Formula, Case, Functional, Remark, Nearest-neighbour Mo_ads–Si_surf distance [angstrom], Shortest Mo_ads–Mo_surf distance [angstrom], Nearest-neighbour Cl_ads–Si_surf distance [angstrom], Nearest-neighbour O_ads–Si_surf distance [angstrom], Nearest-neighbour O_ads–Mo_surf distance [angstrom], d_max(Mo-Cl) within the adsorbate [angstrom]
MoO2Cl2 adsorbed on Si-terminated tetragonal MoSi2(112) precovered with 5.6 I per nm², 1.24 nm² cell, rev-vdW-DF2, "the surface itself rearranges; the layer rearranges into a higher form than its reference, and a lower one may exist; the search may have missed a lower arrangement of the layer", 2.54, 3.17, 2.18, 1.72, 2.09, 2.61